Calculated properties

Within r²SCAN molecular dynamics, a recoiling B atom in BN (F-43m) (bonded to 4 N, 184-atom cell at 0 K, kicked along [-1 0.15 0.55], 46° from pointing at a bonded neighbour, on a line that passes 0.7 Å from the N atom 2.9 Å ahead) (remark: not checked against measurements; from the kinematics of one head-on collision with a free atom) is found to have a threshold H ion energy for any lasting displacement damage of 298 eV, a threshold He ion energy for any lasting displacement damage of 118 eV, a threshold B ion energy for any lasting displacement damage of 93.0 eV, a threshold F ion energy for any lasting displacement damage of 101 eV, a threshold Ar ion energy for any lasting displacement damage of 139 eV and a threshold As ion energy for any lasting displacement damage of 211 eV. Within r²SCAN molecular dynamics, the S PKA in MoS₂ (molybdenum sulfide) (2H stacking, PKA with 3 bonded Mo, 150-atom cell, 0 K, lattice from r2SCAN+rVV10, launched along [-1 0.24 0.76 0.03] (38° from a bonded neighbour), path 0.9 Å from the S atom 3.0 Å in front) (remark: not checked against measurements; from the kinematics of one head-on collision with a free atom) is found to have a threshold H ion energy for any lasting displacement damage of 152 eV, a threshold He ion energy for any lasting displacement damage of 45.6 eV, a threshold B ion energy for any lasting displacement damage of 23.9 eV, a threshold F ion energy for any lasting displacement damage of 19.3 eV, a threshold Ar ion energy for any lasting displacement damage of 18.2 eV and a threshold As ion energy for any lasting displacement damage of 21.4 eV.